Within r2SCAN+SOC, the (100) orthorhombic MoN3Y surface (space group Ama2) (3.7 Å thick layer) is found to have an ionization potential of 4.49 eV.
Within hybrid DFT (HSE06), neutral Y_Li in tetragonal yttrium lithium fluoride (LiYF4) (space group I41/a) (24 atoms/cell) is found to have a computed largest energy gap near the Fermi level of 7.027 eV and a computed energy gap between occupied and unoccupied states of 2.239 eV. Measurements on undoped LiYF4 (I41/a) find an optical gap of 10.5 eV (host band transition energy).
Within DFT (r2SCAN), the (11-20) surface of Ba2AuP (space group R-3m) (13.9 Å film) is found to have an ionization potential of 3.23 eV.
Within DFT (PBEsol), orthorhombic Ni4Pt8TaV3 (space group I222) is found to have a density of states within about 0.4 eV of the Fermi energy of 0.888 states/eV per atom, a spin polarisation of the electronic states near the Fermi level of 3.27 %, a maximum local spin moment of 0.414 Bohr magnetons and a mixing enthalpy with respect to I-4m2 TaPt2Ni and I-4m2 VPt2Ni of 5.837 meV atom⁻¹.
Neutral V_Ga (site 2 of 4) in trigonal As8Ga9N (space group P31m) (relative to the pure elements, supercell of 36 atoms) was studied in DFT (LDA) (remark: doubtful: it includes the strain energy of another functional's geometry), where its ΔEf equals 2.77 eV.
Within rVV10, a 2D slab of triclinic AsCuO2 (space group P-1) (2-layer-thick film) is found to have an energy of cleavage of 0.42 J m-2.
Neutral Rh_Al in rhombohedral Al3Ca2Rh (space group R-3m) (24 atoms/cell) was studied in BLYP, where its density of states within about 0.4 eV of the Fermi energy equals 0.564 states/eV per atom.
Within DFT (LDA), the (100) tetragonal Ir3MoTi4 surface (space group I4/mmm) (4.4 Å thick layer) is found to have a density of states within about 0.2 eV of the Fermi energy of 0.697 states/eV per atom.